First-principles data

crystal & system & functional & remark & net growth per cycle of rhodium at a deposition temperature of 300 °C [atoms/nm²] & net growth per cycle of rhodium at a deposition temperature of 400 °C [atoms/nm²] \\
\hline
thermal Rh ALD on Rh(111) using a Rh(EtCp)(CO)2/HI/H$_2$ pulse sequence & doses: 10 Pa for 2 s then 100 Pa for 10 s then 100 Pa for 10 s, with 5 s purges & a mean-field microkinetic model on RPBE//rev-vdW-DF2 (worse than guessing on published processes) & this model missed its lab check; the model has no sink for the precursor's carbon, so any that stays limits growth; unlimited, CVD-like growth from an endless supply of gas, with solid C favoured & 1600 & 1200 \\